Simulation summary

a triclinic Ni₇PdSi₈(1̄11) slab (P1̄) (top layer Ni₂Si₂, then Ni₂Si₂ and 2 Si) was studied in r²SCAN, where its direction-averaged surface stress (tensile positive) equals 1.7 N/m.

A C dopant on an O site neighboring a Zr dopant on an Al site in corundum (Al₂O₃) was studied in HSE06, where its net spin magnetic moment ms at defect charge +3 equals 0 μB, its net spin magnetic moment ms at defect charge +2 equals 1 μB, its net spin magnetic moment ms at defect charge +1 equals 0 μB, its net spin magnetic moment ms at defect charge 0 equals 1 μB and its net spin magnetic moment ms at defect charge -1 equals 0 μB.

A random alloy of Fe0.5Sc0.5F3 (R-3c) was studied in r2SCAN+U, where its mean nearest-neighbor Fe–F bond distance equals 1.94 Å and its mean nearest-neighbor Sc–F bond distance equals 2.01 Å.

Within r²SCAN, electron self-trapping in 2H-BaNiO₃ (P6₃/mmc) is found to have a self-trapping energy EST of 0.64 eV, an energy level below the conduction band minimum of 1.58 eV, a lattice deformation energy of 0.94 eV and a hopping barrier of 0.14 eV.